At the MACE-MPA-0 (machine-learned potential) level, orthorhombic ordered Rb0.5Na2.5As(010) surface in Immm, #71 (8.9 Å thick layer) shows an E_surf of 0.2 J/m2. According to PET-OMAD-S+D3(BJ) (machine-learned potential), the (001) surface of CsLiPbSe2 in C2/m (9.8 Å film) has an E_surf of 0.3 J/m2. According to HSE06, rhombohedral yttrium scandium nitride YSc2N(11-20) surface in R-3m, #166 (8.1 Å thick layer) (remark: doubtful: it includes the strain energy of another functional's geometry) has an E_surf of 1.2 J/m2. At the PET-MAD-S 1.6 (machine-learned potential) level, orthorhombic calcium copper oxide CaCuO2(001) surface in Cmcm, #63 (5.7 Å thick layer) shows an E_surf of 1.2 J/m2.